First-principles data

a-InGaO_x (In:Ga = 1:5) by DFT-r2SCAN (remark: a learned potential made the glass) → electronic dielectric constant 3.67, density 5.50 g/cm³
CH3C(CH2)NH2 adsorbate on the Al/Ni-terminated NiAl(110) facet by rev-vdW-DF2 → shortest bond from adsorbate N to surface Al 2.20 Å, longest C-C bond length within the adsorbate 1.49 Å, C-N bond length within the adsorbate 1.44 Å
unsupported 5-cation-layer HfO2 (111) slab cleaved from the monoclinic P21/c phase, bare slab subjected to a biaxial strain of -1.5% by one-shot HSE06 on r²SCAN+rVV10 orbitals and geometries (remark: not checked against measurements; the k-mesh can miss a band edge) → ionisation energy (mean of both faces) 8.04 eV, electron affinity (mean of both faces) 2.25 eV, calculated band gap (counting any surface states) 5.79 eV
the gas-phase dissociative electron attachment e⁻ + BeCl2 → BeCl⁻ + Cl by PBE0-D3(BJ)//ωB97X-D3(BJ) (remark: not checked against measurements) → thermochemical threshold energy at 0 K 4.38 eV
gas-phase reaction SiHBr3 → SiBr3 + H by ωB97M-V//PBE0-D3(BJ) (remark: not checked against measurements) → reaction enthalpy at 298 K 371.3 kJ/mol
alpha-Ti (P63/mmc), W on Ti's site by DFT-PBEsol (remark: this method missed its lab check) → relaxation volume -1.8 Å³, slope of the formation energy with tensile biaxial strain in the (001) plane 22 meV/%, slope of the formation energy with tensile strain under uniaxial stress along [100] (minimum over orientations) -37 meV/%, slope of the formation energy with tensile strain under uniaxial stress along [100] (maximum over orientations) 28 meV/%
aqueous species Ga(C6H4O2)(H2O)4⁺, octahedral, singlet, ligand bound by 2 phenolic O; ligand, in any protonation state: catecholate by B3LYP-D4/C-PCM with no outer waters → bond length from Ga to the ligand's phenolic O 1.909 Å, shortest bond length from Ga to water 2.030 Å, longest bond length from Ga to water 2.090 Å
an isolated pair of neutral Ca and Xe atoms, lowest electronic state found, relative to the separate atoms by scalar-relativistic CCSD(T) (remark: not checked against measurements) → interaction energy (0.7 Å apart) 640.6 eV, interaction energy (0.8 Å apart) 415.5 eV, interaction energy (0.9 Å apart) 283.4 eV, interaction energy (1 Å apart) 198.5 eV, interaction energy (1.1 Å apart) 139.5 eV, interaction energy (1.2 Å apart) 98.24 eV
electron-induced ion-pair dissociation of gaseous AuCl(PH3) into PH3⁺ and AuCl⁻ by CCSD(T)//ωB97X-D3(BJ) (remark: not checked against measurements) → thermochemical threshold energy at 0 K 10.06 eV
6.9 N atoms per nm² between two hcp Ru(10-10) crystals, bottom-up layer sequence, 0° between close-packed rows by r²SCAN + Landauer transport (remark: this method missed its lab check on sharp joins of pure metals; an idealized interface; it has moments that may be an artifact) → specific resistance 0.725 fΩ m², mean electron reflection probability 50.6 %, Landauer conductance per area 0.6982 ×10¹⁵ S/m²
F-doped silicon oxide (SiOF) with 7 at.% F (amorphous Si36F8O68 model), one Ar atom, at the bottleneck of one simulation cell, within a ring of 8 Si and 8 O, centered 2.44 Å from the nearest atom of the unperturbed glass, shortest contact Ar···O 2.76 Å by transition-state theory on r²SCAN+rVV10 (remark: not checked against measurements; the glass is a bond-switching model; may hold only below about 10^5 Pa; uncertain by an order of magnitude or more; a real film may be far more permeable) → log10 of the permeability in mol/(m s Pa) (that cell's, dilute gas, 25 °C) -21.9
c-[CCHCHCHCH]* + O* → c-[CCCHCHCH]* + OH* on Mo(110) by rev-vdW-DF2 (remark: this method missed its lab check) → activation barrier from the separately adsorbed reactants 1.18 eV
tetragonal polymorph of Hf0.5Zr0.5O2 (P42/nmc) with silicon replacing 6.25% of the host cations, epitaxially strained to the (111) plane of the polar phase at -3% biaxial strain, in its own lowest-energy orientation, single Hf15Zr15Si2O64 SQS by DFT-PBEsol (remark: not checked against measurements; the tetragonal cell is distorted, and is tetragonal only on average) → shortest edge of the pseudocubic cell 5.040 Å, middle edge of the pseudocubic cell 5.091 Å, longest edge of the pseudocubic cell 5.221 Å
α-quartz SiO2(0001) with 9.7 geminal silanols per nm², etch step (*O)2SiF(OH) + HF(g) + HF(g) → (*O)SiF2(OH) + *OH + HF(g) (HF breaking the Si-O back bond, with a second HF as the proton's relay), 1.44 nm² cell by transition-state theory on RPBE//r²SCAN+rVV10 (remark: r2SCAN+rVV10 missed its lab check on barriers; a higher saddle may lie on the way; the saddle may be that of another motion) → log10 of the rate constant of crossing the barrier in s⁻¹ (from the adsorbed state, 25 °C) -20.2, log10 of the rate constant of crossing the barrier in s⁻¹ (from the adsorbed state, 250 °C) -6.4, log10 of the rate constant of crossing the barrier in s⁻¹ (from the adsorbed state, 600 °C) 1.0
the reaction CH3OH* → CH2OH* + H* on Al/Rh-terminated RhAl(110) by optB88-vdW//rev-vdW-DF2 (remark: the same calculation in rev-vdW-DF2 missed its lab check) → activation barrier from the adsorbed reactant 1.02 eV, energy of the transition state relative to the gas-phase reactant 0.27 eV
electron-induced ion-pair dissociation of gaseous WCl5(C2H4) into C2H4⁺ and WCl5⁻ by r²SCAN-D4//ωB97X-D3(BJ) (remark: not checked against measurements) → thermochemical threshold energy at 0 K 7.38 eV
BF3 adsorbed on bare Si0.5Ge0.5(100), with buckled dimers (p(2×2)), coverage 0.82 per nm², reacted: split into BF2 (on Ge) and F (on Si), 1 B-F bond opened by rev-vdW-DF2//r²SCAN+rVV10 (remark: the same calculation in r2SCAN+rVV10 missed its lab check; one random arrangement of the alloy; other products may be lower) → reactive adsorption energy from the gas (negative if exothermic) -0.97 eV
2H-tungsten disulphide (P63/mmc), tin-for-tungsten substitution by DD-RSH-CAM (remark: a lower state may be missing) → highest stable charge 0.00 e
unsupported 6-cation-layer HfO2 (-111) slab cleaved from the monoclinic P21/c phase, Ca-doped at the slab center, 1 Ca on Hf sites and 1 oxygen vacancy per 44 Å², unpassivated by one-shot HSE06 on r²SCAN+rVV10 orbitals and geometries (remark: not checked against measurements) → solution energy (taking up rock-salt CaO and giving off monoclinic HfO2) 1.495 eV per Ca
gas-phase DI channel e⁻ + TiF2(OH)2 → 2e⁻ + TiF(OH)2⁺ + F by B2GP-PLYP-D3(BJ)//ωB97X-D3(BJ) (remark: not checked against measurements) → thermochemical threshold energy at 0 K 13.64 eV
gallium(III) arsenide (GaAs), zinc-for-gallium substitution, q = -1, n_def = 1 × 10²⁰ cm⁻³, no scattering by free carriers by PBEsol (partly with r²SCAN force constants) + T-matrix and Boltzmann transport (remark: the same calculation in r2SCAN missed its lab check on dopants that give free carriers; the change in the bonds probably reaches beyond the atoms calculated) → lattice thermal conductivity at 300 K (with only the defect's mass change) 35.9 W/(m K)
3C-carborundum (F-43m), boron-for-silicon substitution, 3C polytype, charge 0, spin 1/2, about C3v symmetry, nucleus: Si with 4 C at 1.88 to 1.91 Å, 4.9 Å from the atom with the most spin, mean of 3 alike by PBEsol on HSE06 geometries (remark: the isotropic part lacks core polarization) → isotropic ²⁹Si hyperfine coupling a -3.91 MHz, axial ²⁹Si hyperfine coupling b (A∥ = a + 2b) -2.34 MHz
the aqueous cleavage of the Ti-O bond of Ti(OH)3-OTi(OH)3 (a cluster model of TiO2) by HF2⁻ with NH4⁺, 3 further explicit waters, etchant at 1 mol/L, its parts already together, a path on which the metal first binds the new group by PBE0-D3(BJ)/SMD//B3LYP-D4 (remark: this method missed its lab check; the metal has fewer neighbors than in many solids, so may react far more easily than its film; the metal may hold too few waters; ωB97M-V's barriers on metals are below measured ones; forms with a further bridge, which can be much lower, were left out) → Gibbs energy barrier at 25 °C (largest rise from the reactants or any minimum reached first) 54.8 kJ/mol, log10 of the Eyring rate per bond in s⁻¹ (25 °C, 1 mol/L of preassociated etchant) 3.2
monoclinic indium gallium zinc oxide (InGaZnO4) (P2/m), magnesium-for-zinc substitution neighboring a silicon-for-gallium substitution, Ga and Zn ordered in rows, charge +1, atom: O with 1 Si at 1.63 Å, 1 Mg at 2.01 Å and 1 Zn at 2.05 Å, 1.6 Å from the defect by PBEsol ΔSCF on r²SCAN geometries (remark: such values missed their lab check) → core-level O 1s binding-energy shift (relative to the same site in the perfect crystal) 0.78 eV, core-level O 1s binding-energy shift (relative to the mean over O's sites in the perfect crystal) 0.88 eV